{"compound": "free-standing single layer of 1T-SnSe2 with one adsorbed indium atom", "method": "hybrid DFT (HSE06)", "stable defect charge q (E_F = midgap) [e]": 1, "maximum stable defect charge q_max [e]": 1, "smallest stable q (signed) [e]": 0.00}
{"compound": "single W-for-Mo substitution in a freestanding 2H-MoS2 monolayer strained in plane to ε_xx = ε_yy = −2%", "method": "r2SCAN+rVV10", "stable defect charge q (E_F = midgap) [e]": 0.00}
{"compound": "Nb adatom on free-standing monolayer 2H-WSe2", "method": "dielectric-dependent range-separated hybrid r2SCAN", "remark": "a charge is only barely stable", "stable defect charge q (E_F = midgap) [e]": 0.00, "maximum stable defect charge q_max [e]": 2, "smallest stable q (signed) [e]": -1}
{"compound": "Fe on Te's site in free-standing monolayer 2H-MoTe2", "method": "dielectric-dependent range-separated hybrid r2SCAN", "stable defect charge q (E_F = midgap) [e]": 0.00, "maximum stable defect charge q_max [e]": 1, "smallest stable q (signed) [e]": -1}